formula  space group  case  functional  remark  result
Li3PSe4 (lithium tetraselenophosphate)  Pmn2_1  (010)-plane biaxial strain: -0.8%  HISS  -  computed lowest direct band-gap energy E_dir 3.390 eV; hole effective mass mh* harmonically averaged over directions 1.120 mₑ
HfFe4Cu  F-43m  -  LDA  -  average DOS within approximately ±0.2 eV of the Fermi level 0.957 states/eV per atom; electron spin polarization in an energy window around EF 6.70 %; largest single-site spin moment (m_max) 1.308 μ_B
LiCuBi2O2S2  P-4m2  -  rev-vdW-DF2  doubtful  hole effective mass mh* harmonically averaged over directions 0.962 mₑ
LaNi2GeSb  P4/nmm  -  r²SCAN  -  density 8.068 g/cm³; avg. NN distance rNN 2.623 Å; lattice parameter a 4.318 Å; unit-cell parameter c 9.951 Å; mean first-shell distance at the Ni site 2.485 Å